First-principles data

Task: estimate the DFT (r2SCAN) result for a pair made of nitrogen replacing oxygen and nitrogen replacing oxygen (N_O–N_O) in polar orthorhombic HfO2 [Pca2_1, #29] (charge state +3, on 3-fold and 4-fold coordinated O sites, C1 symmetry).
Answer: bond length N-N (at the defect) 1.173 Å and net spin moment 1 μB

Task: estimate the RPBE at r2SCAN's lattice result for a pair made of nitrogen replacing oxygen and nitrogen replacing oxygen (N_O–N_O) in hexagonal La2O3 [P-3m1, #164] (q = +4, 4-fold coordinated O site, Ci symmetry (nearly C2h)).
Answer: bond length N-N (at the defect) 1.128 Å

Task: estimate the hybrid DFT (HSE06) result for a pair made of a nitrogen-on-boron antisite and a missing boron atom (N_B–v_B) in hexagonal BN (defect charge 0, Cs point symmetry, lattice constants taken from experiment).
Answer: bond length N-N (the shortest at the defect) 1.229 Å

Task: estimate the HSE06 at r2SCAN's lattice result for a pair made of yttrium replacing aluminum and a native nitrogen interstitial (Y_Al–N_i) in 2H-AlN (charge state 0, Cs symmetry).
Answer: bond length N-N (at the defect) 1.338 Å